Calculated properties

Q: What does r2SCAN+D3(BJ) give for a neutral S vacancy in HfSnS2Te2 [P-3m1] (24-atom cell)?
A: The average outward displacement of the defect's nearest neighbors is 0.048 Å and the maximum change in position of a host atom is 0.606 Å.

Q: What does r2SCAN give for a neutral Ag vacancy (next to 10 Ag and 2 Al) in Ag7Al [C2/m] (supercell size: 32 atoms)?
A: The average outward displacement of the defect's nearest neighbors is -0.044 Å and the maximum change in position of a host atom is 0.114 Å.

Task: estimate the r2SCAN result for a neutral B vacancy in AgBGeO4 [I-4] (supercell size: 28 atoms).
Answer: average outward displacement of the defect's nearest neighbors 0.306 Å and maximum change in position of a host atom 0.599 Å

Task: estimate the r2SCAN result for neutral antisite Si on the Sn sublattice in Si2GeSn [P-3m1] (supercell size: 32 atoms).
Answer: average outward displacement of the defect's nearest neighbors -0.148 Å and maximum change in position of a host atom 0.184 Å

Task: estimate the r2SCAN result for a neutral Zn-on-Zr antisite in ZrZn3 [P63/mmc] (24-atom cell).
Answer: average outward displacement of the defect's nearest neighbors -0.107 Å and maximum change in position of a host atom 0.399 Å

Q: What does r2SCAN give for neutral antisite Sb on the Pd sublattice (site 2 of 5) in Sc3Pd12Sb [P4/mmm] (supercell size: 32 atoms)?
A: The average outward displacement of the defect's nearest neighbors is 0.028 Å and the maximum change in position of a host atom is 0.052 Å.

Q: What does r2SCAN give for neutral antisite Ge on the Zn sublattice in Rh2ZnGe [Fm-3m] (supercell size: 32 atoms)?
A: The average outward displacement of the defect's nearest neighbors is -0.030 Å and the maximum change in position of a host atom is 0.054 Å.

Task: estimate the r2SCAN result for a neutral Pb vacancy (site 1 of 3) in Pb5SnSe6 [P-3m1] (supercell size: 36 atoms).
Answer: average outward displacement of the defect's nearest neighbors 0.122 Å and maximum change in position of a host atom 0.183 Å

Q: What does HSE06 give for a neutral O vacancy (next to 2 In, 1 Mg and 1 Zn) in MgZnIn4O8 [R3m] (supercell size: 28 atoms)?
A: The average outward displacement of the defect's nearest neighbors is 0.040 Å and the maximum change in position of a host atom is 0.249 Å.

Task: estimate the r2SCAN result for neutral antisite Zn on the Au sublattice (next to 1 Au and 11 Zn) in Au3Zn13 [Amm2] (supercell size: 32 atoms).
Answer: average outward displacement of the defect's nearest neighbors -0.026 Å and maximum change in position of a host atom 0.098 Å

Q: What does r2SCAN+rVV10 give for a neutral Te vacancy (site 3 of 4) in NbW3Se4Te4 [P3m1] (supercell size: 36 atoms)?
A: The average outward displacement of the defect's nearest neighbors is 0.210 Å and the maximum change in position of a host atom is 0.576 Å.

Task: estimate the r2SCAN result for neutral antisite Ni on the Sb sublattice (next to 3 Ni and 1 Sb) in Ni3AuSb8 [R-3] (supercell size: 48 atoms).
Answer: average outward displacement of the defect's nearest neighbors -0.070 Å and maximum change in position of a host atom 0.350 Å